Computed values

With r²SCAN+SOC, we obtain for La4Ag3Cu (P4/mmm, tetragonal) a density of electronic states g(E) within roughly 0.4 eV on either side of the Fermi level of 0.966 states/eV per atom.
Calculations on Pt incorporated on the Ag sublattice in AgZn2AlTe4 (I-42m, tetragonal) (1 of 4 replaced) with DFT-PBEsol yield a calculated maximum gap around the Fermi energy of 0.692 eV and a calculated energy gap between occupied and unoccupied states of 0.000 eV.
With DFT (LDA), we obtain for Ta4AlC3 MAX phase a density of electronic states g(E) within roughly 0.4 eV on either side of the Fermi level of 0.305 states/eV per atom.
With DFT-r2SCAN, we obtain for a neutral Cs self-interstitial in Cs3H2F (P-3m1, trigonal) (periodic cell with 24 atoms) a net spin magnetic moment per cell of 1 Bohr magnetons and a maximum spin magnetic moment on a single atom of 0.035 Bohr magnetons.